{"compound": "ordered BiSbSe0.5Te2.5", "space_group": "P2/m", "system": "nanosheet, number of layers: 2", "method": "LDA", "CBM depth below vacuum [eV]": 4.54}
{"compound": "ordered AlAs0.5Sb0.5", "space_group": "R3m", "system": "(11-20) facet, film 14.6 angstroms in thickness", "method": "WC", "remark": "doubtful: it includes the strain energy of another functional's geometry", "surface formation energy [J/m2]": 0.62}
{"compound": "LiYSe2", "space_group": "R-3m", "system": "Zr atom occupying an Y lattice site, 25% Zr substitution", "method": "WC", "remark": "doubtful", "M_tot per cell [Bohr magnetons]": 0.003, "largest on-site spin moment [Bohr magnetons]": 0.001}
{"compound": "LiCl", "system": "(110)-oriented slab, ~7 Å thick, outermost Li replaced by Na", "method": "PBE", "IP [eV]": 6.04}
{"compound": "LaCu2Sn2", "space_group": "P4/nmm", "method": "r2SCAN", "remark": "doubtful", "electronic DOS in a window of about ±0.2 eV centered on the Fermi energy [states/eV per atom]": 0.328}
{"compound": "Pb3ZrSn2O9", "space_group": "Amm2", "method": "MACE-MPA-0 (machine-learned potential)", "formation energy per atom [eV per atom]": -1.89}
{"compound": "LiMgPtSn", "space_group": "F-43m", "system": "Ti substituting for Mg, 1 in 8", "method": "r2SCAN", "electronic DOS in a window of about ±0.4 eV centered on the Fermi energy [states/eV per atom]": 0.246}
{"compound": "zinc-blende AlAs", "space_group": "F-43m", "system": "P substituting for As, 1 in 16", "method": "PBE+D3(BJ)", "remark": "doubtful: it includes the strain energy of another functional's geometry", "substitutional energy [eV]": -0.29}
{"compound": "Fe3CoPtNi", "space_group": "Amm2", "method": "EAM (force field)", "remark": "without LO-TO splitting", "highest-frequency Γ mode without LO–TO splitting [cm⁻¹]": 284}
{"compound": "PbB2SnO6", "space_group": "R-3", "method": "HSE06@PBE", "calculated max. energy gap near E_F [eV]": 4.779, "calculated occupied-unoccupied gap [eV]": 4.779}
{"compound": "HfZrCN", "space_group": "R3m", "system": "neutral Zr vacancy, 28-atom cell, from the pure elements", "method": "r2SCAN", "formation energy [eV]": 5.07}
{"compound": "NiS", "space_group": "P-3m1", "system": "neutral Ni self-interstitial, 36-atom supercell, Ni-rich conditions", "method": "LDA", "remark": "doubtful: it includes the strain energy of another functional's geometry", "formation energy [eV]": 0.54}
{"compound": "zinc-blende InSb", "space_group": "F-43m", "system": "(110) surface, 4.7 Å film", "method": "revPBE", "remark": "doubtful: it includes the strain energy of another functional's geometry", "surface formation energy [J/m2]": 0.22}
{"compound": "ordered Si0.5Ge0.5", "space_group": "R3m", "system": "neutral Si self-interstitial, +0.5% biaxial strain in the (0001) plane (cubic {111}), 32-atom supercell, Si-rich conditions", "method": "MACE-MPA-0 (machine-learned potential)", "formation energy [eV]": 2.76}
{"compound": "SrPbNb2O6", "space_group": "P4/mmm", "system": "Bi atom occupying a Pb lattice site, 1/4 substitution", "method": "PBE", "unit cell dimension a [Å]": 4.065, "lattice parameter c [Å]": 8.177, "doped-site bond distance d_avg, averaged over the 12 nearest neighbours [Å]": 2.977, "relative change in volume per atom [%]": 0.095}
{"compound": "wurtzite MgO", "system": "(11-20) facet, film 6.6 angstroms in thickness", "method": "HSE06", "calculated E_g (direct) [eV]": 4.559, "experiment": "bulk MgO (magnesia, Fm-3m): band gap = 7.8 eV"}
{"compound": "TiTaO4", "space_group": "Cmmm", "method": "SevenNet-l3i5 (machine-learned potential)", "V/N [Å^3/atom]": 11.5}
{"compound": "InAl2P3", "space_group": "P3m1", "system": "(11-20) surface, 6.0 Å film", "method": "LDA", "IP [eV]": 5.66}
{"compound": "Cu7AuAg4Sn4", "space_group": "P-43m", "method": "r2SCAN", "remark": "doubtful: the cell and its end members may not have kept one structure", "ΔE_mix vs. Fm-3m Cu2AgSn and Fm-3m Au2AgSn [meV atom⁻¹]": 13.47}
{"compound": "ordered Cd0.25Hg0.75Te", "space_group": "P-43m", "method": "LDA", "incompressibility [GPa]": 47}
{"compound": "SnSi3", "space_group": "P3m1", "system": "(11-20) surface, 4.1 Å film, hydrogen-capped", "method": "HSE03", "CBM depth below vacuum [eV]": 2.62}
{"compound": "NbC", "system": "(001)-oriented slab, ~9 Å thick, outermost Nb replaced by Hf", "method": "LDA", "electronic DOS in a window of about ±0.2 eV centered on the Fermi energy [states/eV per atom]": 0.278}
{"compound": "CuPt3Al12", "space_group": "Im-3m", "method": "PBE", "electronic DOS in a window of about ±0.4 eV centered on the Fermi energy [states/eV per atom]": 0.393, "ΔE_mix vs. Pm-3m CuAl3 and Pm-3m PtAl3 [meV atom⁻¹]": -3.006}
{"compound": "cubic BaCl2", "space_group": "Fm-3m", "method": "WC", "calculated max. energy gap near E_F [eV]": 5.341, "calculated occupied-unoccupied gap [eV]": 5.341}